PBE predicts that the (001) surface of scheelite-type YVO4 (space group I41/a) (8.5 Å film) has a surface energy of 0.62 J/m2.
PBE+D3(BJ) predicts that a (100)-oriented Zn3MgS4 surface (space group No. 31) (7.7 Å thin film) (remark: doubtful: it includes the strain energy of another functional's geometry) has a surface energy of 0.73 J/m2.
In the lab, the (110) surface of InP (F-43m) shows a surface energy of 0.86 J/m² (single crystal, (110) face, indentation bend fracture). PBEsol predicts that a (110)-oriented zinc-blende indium phosphide surface (12.5 Å thin film) has a surface energy of 0.69 J/m2.
PBEsol gives a (100)-oriented γ-TaNO surface (18.7 Å thin film) a surface energy of 1.07 J/m2.
PBE predicts that a (10-10)-oriented vanadium aluminum carbide MAX phase surface (12.6 Å thin film) has a surface energy of 3.02 J/m2.
As measured, LiF (Fm-3m) has a surface energy of 0.34 J/m² (experimental). PBE predicts that a (001)-oriented rock-salt lithium fluoride surface (4.0 Å thin film) (remark: doubtful: it includes the strain energy of another functional's geometry) has a surface energy of 0.25 J/m2.
PET-OMAD-S (machine-learned potential) predicts that a (11-20)-oriented HgMgTe2 surface (space group No. 160) (9.2 Å thin film) has a surface energy of 0.24 J/m2.
PBEsol gives a (100)-oriented MoW2Si6 surface (space group No. 12) (15.7 Å thin film) a surface energy of 2.75 J/m2.
PBE gives the (110) surface of chalcopyrite CdGeAs2 (space group I-42d) (8.4 Å film) (remark: doubtful: it includes the strain energy of another functional's geometry) a surface energy of 0.44 J/m2.
PBEsol gives a (100)-oriented rutile molybdenum dioxide surface (11.5 Å thin film) a surface energy of 1.37 J/m2.
optB86b-vdW predicts that a (11-20)-oriented CuNi surface (space group No. 187) (8.6 Å thin film) (remark: doubtful: it includes the strain energy of another functional's geometry) has a surface energy of 2.34 J/m2.
r²SCAN gives the (100) surface of CsAg3S2 (space group C2/m) (14.6 Å film) a surface energy of 0.44 J/m2.
RPBE predicts that the (110) surface of IrCoAl2 (space group Fm-3m) (6.2 Å film) (remark: doubtful: it includes the strain energy of another functional's geometry) has a surface energy of 2.01 J/m2.
r²SCAN predicts that the (010) surface of In3GaP4 (space group Cm) (6.1 Å film) has a surface energy of 0.70 J/m2.
r2SCAN+D3(BJ) predicts that a (001)-oriented tetragonal lanthanum dicarbide surface (space group No. 139) (16.3 Å thin film) (remark: doubtful: it includes the strain energy of another functional's geometry) has a surface energy of 1.06 J/m2.
PBE predicts that a (010)-oriented Ta4ZrC5 surface (space group No. 71) (6.8 Å thin film) has a surface energy of 1.49 J/m2.
PBE predicts that a (010)-oriented Tl3AsSe2S surface (space group No. 8) (4.8 Å thin film) (remark: doubtful: it includes the strain energy of another functional's geometry) has a surface energy of 0.13 J/m2.
SevenNet-0 (machine-learned potential) gives a (010)-oriented Zr2SiGe surface (space group No. 31) (14.0 Å thin film) a surface energy of 1.84 J/m2.
optB88-vdW gives a (110)-oriented Au2Sc3CsTe6 surface (space group No. 12) (4.0 Å thin film) (remark: doubtful: it includes the strain energy of another functional's geometry) a surface energy of 0.46 J/m2.
MACE-MPA-0 (machine-learned potential) predicts that the (11-20) surface of MoSiC2 (space group P3m1) (4.6 Å film) has a surface energy of 2.12 J/m2.
PET-OMAD-S+D3(BJ) (machine-learned potential) predicts that a (11-20)-oriented Al5P3As2 surface (space group No. 160) (4.0 Å thin film) has a surface energy of 1.01 J/m2.
PBE gives a (100)-oriented SnNiRuSi surface (space group No. 31) (7.4 Å thin film) a surface energy of 1.63 J/m2.
PET-MAD-S 1.6 (machine-learned potential) gives the (11-20) surface of Li4MgHg2Ge (space group R3m) (4.6 Å film) a surface energy of 0.61 J/m2.
MACE-MPA-0 (machine-learned potential) gives a (010)-oriented alpha-cesium fluorosulfite surface (9.5 Å thin film) a surface energy of 0.21 J/m2.